Computed values

Within r²SCAN+rVV10, rhombohedral Rb₄PbBr₆ [No. 167] is found to have a 298 K rms displacement ⟨u_c²⟩^(1/2) of rubidium atoms of 0.169 Å, an rms displacement of Rb perpendicular to c at 298 K of 0.183 Å, a 298 K rms displacement ⟨u_c²⟩^(1/2) of lead atoms of 0.133 Å, an rms displacement of Pb perpendicular to c at 298 K of 0.141 Å, a 298 K rms displacement ⟨u_c²⟩^(1/2) of bromine atoms of 0.167 Å and an rms displacement of Br perpendicular to c at 298 K of 0.174 Å.

monoclinic copper chromium thiophosphate [No. 14] (600 K) was studied in r²SCAN+rVV10, where its 3rd-order/2nd-order force ratio in percent for thermal displacements with classical statistics equals 23, its 100 × τ_4ph⁻¹/τ_total⁻¹ for heat-carrying modes equals 24 and its percentage contribution of tunneling to thermal conductivity equals 10.

rhombohedral Co₅RhO₈ [No. 166] (600 K) was studied in r²SCAN+U, where its κ_L along a equals 23 W/(m K), its lattice thermal conductivity along the b axis equals 23 W/(m K) and its lattice thermal conductivity along the c axis equals 27 W/(m K).

rhombohedral CaLaPTe [No. 160] was studied in r²SCAN and r²SCAN+rVV10 (remark: signs depend on the cell's orientation), where its ionic Pockels tensor component r51^ion equals -1.78 pm/V, its ionic Pockels tensor component r13^ion equals -1.54 pm/V, its ionic Pockels tensor component r22^ion equals 0.18 pm/V and its ionic Pockels tensor component r33^ion equals -1.87 pm/V.

Hole carriers in trigonal Sr₂CaO₃ [No. 164] was studied in HSE06 with spin–orbit coupling, where its absolute Seebeck coefficient S(T = 300 K) at doping level N = 1e+18 cm⁻³ equals 649 uV/K, its absolute Seebeck coefficient S(T = 300 K) at doping level N = 1e+19 cm⁻³ equals 452 uV/K, its absolute Seebeck coefficient S(T = 300 K) at doping level N = 1e+20 cm⁻³ equals 266 uV/K and its absolute Seebeck coefficient S(T = 300 K) at doping level N = 1e+21 cm⁻³ equals 124 uV/K.

Within DFT (r2SCAN), monoclinic Sc₂OSe₂ [No. 12] is found to have a highest phonon frequency ω_max of 692 cm-1, a highest long-wavelength LO phonon frequency ω_LO of 692 cm-1, an average phonon frequency ⟨ω⟩ of 229 cm-1, a θ_D (from mean phonon frequency) of 439 K, a largest frequency gap in the phonon band structure of 58 cm-1 and a phonon zero-point energy E_ZP of 42.6 meV atom⁻¹.

Within hybrid DFT (HSE06), BeBr2 [Ibam] is found to have an optical permittivity ε_opt of 2.99, a refractive index n of 1.73, a Δn of 0.108, a reflectance R (hν < E_g) of 0.071 and an electronic polarizability of 7.48 Å³ per formula unit.

AlTaO4 [C2/m] was studied in DFT (r2SCAN), where its single-axis rms displacement u_rms (Al, 0 K) equals 0.042 Å, its single-axis rms displacement u_rms (Ta, 0 K) equals 0.025 Å and its single-axis rms displacement u_rms (O, 0 K) equals 0.053 Å.

hexagonal La2O2S [P-3m1] was studied in DFT (r2SCAN), where its highest phonon frequency ω_max equals 522 cm-1, its highest long-wavelength LO phonon frequency ω_LO equals 521 cm-1, its average phonon frequency ⟨ω⟩ equals 235 cm-1, its θ_D (from mean phonon frequency) equals 451 K, its largest frequency gap in the phonon band structure equals 0 cm-1 and its phonon zero-point energy E_ZP equals 43.7 meV atom⁻¹.

Within r²SCAN with spin–orbit coupling, rhombohedral Cu₃VSeS₃ [No. 160] (remark: The undoped crystal's own electrons and holes change the coefficient by 10 μV/K or more up to 10¹⁸ per cm³ at 900 K, and the second set's often at heavier doping and lower temperature too. Those values hang on the gap, and on giving electrons and holes the same relaxation time. r2SCAN usually makes a gap too narrow. HSE06 gives these bands a gap of 1.88 eV) is found to have an intrinsic electrical conductivity divided by the relaxation time at 600 K of 0.00032 ×10¹⁸ per Ω m s and an intrinsic electrical conductivity divided by the relaxation time at 900 K of 0.021 ×10¹⁸ per Ω m s.

CuCd2GaTe4 [I-42m] was studied in r²SCAN+rVV10, where its single-axis rms displacement u_rms (Cu, 298 K) equals 0.143 Å, its single-axis rms displacement u_rms (Cd, 298 K) equals 0.141 Å, its single-axis rms displacement u_rms (Ga, 298 K) equals 0.119 Å and its single-axis rms displacement u_rms (Te, 298 K) equals 0.117 Å.

Within r²SCAN+rVV10, trigonal AlGeSe₃ [No. 162] (600 K) is found to have a lattice thermal conductivity κ_L of 3.1 W/(m K), a lattice thermal conductivity κ_pure of isotopically pure material of 3.2 W/(m K), a lattice thermal conductivity at a grain size of 100 nm of 2.3 W/(m K), a phonon thermal diffusivity D_ph of 1.8 mm²/s, an isochoric heat capacity Cv of 1.73 MJ/(m³ K) and a heat-capacity-weighted anharmonic linewidth (% of frequency) of 4.7.

Within r²SCAN with spin–orbit coupling, hole carriers in rhombohedral NaDySe₂ [No. 166] is found to have an absolute Seebeck coefficient S(T = 600 K) at doping level N = 1e+18 cm⁻³ of 596 uV/K, an absolute Seebeck coefficient S(T = 600 K) at doping level N = 1e+19 cm⁻³ of 400 uV/K, an absolute Seebeck coefficient S(T = 600 K) at doping level N = 1e+20 cm⁻³ of 223 uV/K and an absolute Seebeck coefficient S(T = 600 K) at doping level N = 1e+21 cm⁻³ of 87 uV/K.

monoclinic trimagnesium diarsenate [No. 14] was studied in DFT (r2SCAN), where its ω_LO,max equals 951 cm-1.

Within r²SCAN with spin–orbit coupling, holes in LaBiO4 [C2/c] (remark: The undoped crystal's own electrons and holes change the coefficient by 10 μV/K or more up to 10¹⁸ per cm³ at 900 K, and the second set's often at heavier doping and lower temperature too. Those values hang on the gap, and on giving electrons and holes the same relaxation time. r2SCAN usually makes a gap too narrow. HSE06 gives these bands a gap of 2.49 eV) is found to have a maximum S²σ/τ at room temperature of 15 ×10¹⁰ W/(m K² s), a maximum S²σ/τ at 600 K of 22 ×10¹⁰ W/(m K² s) and a maximum S²σ/τ at 900 K of 24 ×10¹⁰ W/(m K² s).

Within r²SCAN+rVV10, Cu2InGaTe2Se2 [C2] is found to have a cell volume per atom of 25.6 A^3/atom.